Calculations on KAg3Cd(CN)6 [P312] with r²SCAN yield an energy offset between the first and second valence bands of 0.00 eV.